Computed values

With r2SCAN, we obtain for an O atom (bonded to 1 In and 3 Ga; to 1 In and 2 Ga without the defect; 3.47 Å from the defect) at an O vacancy (charge +2; the missing O was bonded to 1 In and 2 Ga; nearest metals Ga at 2.4 Å, In at 2.5 Å, Ga at 2.9 Å, Ga at 2.9 Å and Ga at 3.3 Å) in a-InGaZnO (In:Ga:Zn = 1:4:1) (remark: such values missed their lab check; a learned potential made the glass) an oxygen-17 quadrupolar coupling C_Q of 3.16 MHz and a η_Q of 0.71. With r2SCAN, we obtain for an O atom (neighbours Zn at 1.95 Å (which has 4 O), Ga at 1.96 Å (4 O), In at 2.11 Å (5 O), In at 2.26 Å (6 O); 2.46 Å from the defect) at interstitial H (charge -1; as H on metal; nearest metals Ga at 1.6 Å, Ga at 1.8 Å, Ga at 2.6 Å, Zn at 2.7 Å and Zn at 3.4 Å) in a-InGaZnO4 at a low density of 5.24 g/cm³ (remark: such values missed their lab check; a learned potential made the glass; usually not the lowest form at this charge) an oxygen-17 quadrupolar coupling C_Q of 3.46 MHz and a η_Q of 0.24. Calculations on an O atom (neighbours Ga at 1.83 Å (which has 4 O), Ga at 1.91 Å (4 O), Zn at 2.02 Å (4 O); 2.09 Å from the defect) at an O vacancy holding one H (charge +1; as H on metal; the missing O was bonded to 1 In, 2 Ga and 1 Zn; nearest metals Ga at 1.8 Å, Ga at 2.1 Å, In at 2.2 Å, Zn at 2.4 Å and Zn at 3.6 Å) in a-InGaZnO (In:Ga:Zn = 1:2:1) with r2SCAN (remark: such values missed their lab check; a learned potential made the glass) yield an oxygen-17 quadrupolar coupling C_Q of 5.91 MHz and a η_Q of 0.54. With LAK on r2SCAN geometries, we obtain for an O atom (bonded to 1 In, 1 Ga and 1 Zn; to 1 In, 1 Ga and 2 Zn without the defect; 2.65 Å from the defect) at an O vacancy holding two H (charge 0; as two H on metals; the missing O was bonded to 1 In, 1 Ga and 1 Zn; nearest metals Zn at 1.5 Å, Ga at 2.0 Å, In at 2.2 Å, Ga at 2.8 Å and Zn at 3.7 Å) in a-InGaZnO (In:Ga:Zn = 2:1:1) (remark: such values missed their lab check; a learned potential made the glass) an oxygen-17 quadrupolar coupling C_Q of 3.88 MHz. With HSE06 on r2SCAN geometries, we obtain for an O atom (bonded to 2 In and 1 Zn; 3.84 Å from the defect) at an O vacancy (charge 0; the missing O was bonded to 2 In and 1 Ga; nearest metals Ga at 1.6 Å, In at 1.7 Å, In at 2.2 Å, Zn at 2.7 Å and Ga at 2.7 Å) in a-InGaZnO (In:Ga:Zn = 1:3:2) (remark: such values missed their lab check; a learned potential made the glass) an oxygen-17 quadrupolar coupling C_Q of -2.51 MHz. With HSE06 on r2SCAN geometries, we obtain for an O atom (bonded to 1 In and 3 Zn; 3.99 Å from the defect) at interstitial H (charge -1; as a hydroxyl; nearest metals Zn at 2.4 Å, Zn at 2.5 Å, Zn at 2.5 Å, Zn at 2.6 Å and Zn at 2.7 Å) in amorphous indium-zinc oxide (1:5 In:Zn) (remark: such values missed their lab check; a learned potential made the glass; metals trap two of the electrons, and in HSE06 such forms are almost never as stable as charge +1; includes a lasting rearrangement of the glass) an oxygen-17 quadrupolar coupling C_Q of 1.98 MHz. Calculations on an O atom (bonded to 2 In and 1 Zn; 2.95 Å from the defect) at an O vacancy holding one H (charge +1; as H on metal; the missing O was bonded to 1 In, 1 Ga and 2 Zn; nearest metals Ga at 1.7 Å, Zn at 2.1 Å, In at 2.5 Å, Zn at 2.8 Å and Zn at 3.5 Å) in a-InGaZnO (In:Ga:Zn = 4:2:3) with HSE06 on r2SCAN geometries (remark: such values missed their lab check; a learned potential made the glass) yield an oxygen-17 quadrupolar coupling C_Q of 4.92 MHz. With LAK on r2SCAN geometries, we obtain for an O atom (bonded to 1 In and 3 Zn; 3.06 Å from the defect) at interstitial H (charge +1; as a hydroxyl; nearest metals Zn at 2.5 Å, Zn at 2.5 Å, Zn at 2.6 Å, Zn at 2.6 Å and Zn at 2.6 Å) in amorphous indium-zinc oxide (1:3 In:Zn) (remark: such values missed their lab check; a learned potential made the glass; includes a lasting rearrangement of the glass) an oxygen-17 quadrupolar coupling C_Q of 2.53 MHz. With HSE06 on r2SCAN geometries, we obtain for an O atom (bonded to 3 Zn; 2.94 Å from the defect) at interstitial H (charge -1; as H on metal; nearest metals Zn at 1.6 Å, Ga at 2.4 Å, Zn at 2.8 Å, Zn at 2.9 Å and Zn at 3.0 Å) in a-InGaZnO (In:Ga:Zn = 1:3:6) (remark: such values missed their lab check; a learned potential made the glass; usually not the lowest form at this charge) an oxygen-17 quadrupolar coupling C_Q of 4.69 MHz. With r2SCAN, we obtain for an O atom (bonded to 3 Ga at 1.82 to 1.91 Å) in amorphous In-Ga-Zn oxide (In:Ga:Zn = 2:2:1) (defect-free, quenched sample 2) (remark: such values missed their lab check; a learned potential made the glass) an oxygen-17 quadrupolar coupling C_Q of 5.90 MHz and a η_Q of 0.51. Calculations on an O atom (bonded to 3 In and 1 Zn at 2.06 to 2.29 Å) in amorphous In-Ga-Zn oxide (In:Ga:Zn = 3:1:1) (defect-free, quenched sample 2) with r2SCAN with semicore states (remark: such values missed their lab check; a learned potential made the glass) yield an oxygen-17 quadrupolar coupling C_Q of 3.07 MHz. With HSE06 on r2SCAN geometries, we obtain for an O atom (bonded to 4 In; 3.20 Å from the defect) at an O vacancy holding one H (charge +1; as H on metal; the missing O was bonded to 4 In; nearest metals In at 1.9 Å, In at 2.2 Å, In at 2.3 Å, In at 2.5 Å and In at 3.7 Å) in amorphous In2O3 (remark: such values missed their lab check; a learned potential made the glass) an oxygen-17 quadrupolar coupling C_Q of -2.15 MHz. With LAK on r2SCAN geometries, we obtain for an O atom (bonded to 3 Ga at 1.86 to 1.91 Å) in amorphous Ga2O3 (defect-free, quenched sample 1) (remark: such values missed their lab check; a learned potential made the glass) an oxygen-17 quadrupolar coupling C_Q of 4.19 MHz. Calculations on an O atom (bonded to 1 In and 3 Zn at 1.96 to 2.22 Å) in a-InGaZnO (In:Ga:Zn = 1:1:2) (defect-free, quenched sample 1) with LAK on r2SCAN geometries (remark: such values missed their lab check; a learned potential made the glass) yield an oxygen-17 quadrupolar coupling C_Q of -2.23 MHz.